| Formula | Space group | Method | Theoretical onset–gap separation (E_onset − E_gap) [eV] | E_onset (direct absorption, α = 10/μm) [eV] | α at 589 nm (direct transitions only) [per μm] | Maximum theoretical PV efficiency for a 0.5-micrometer-thick absorber (direct absorption only) [%] |
|---|---|---|---|---|---|---|
| tetragonal ordered Sr0.5Ca0.5TiN2 | P4mm | r2SCAN shifted to the HSE06 gap | 0.00 | 3.34 | 8.5 | 23.9 |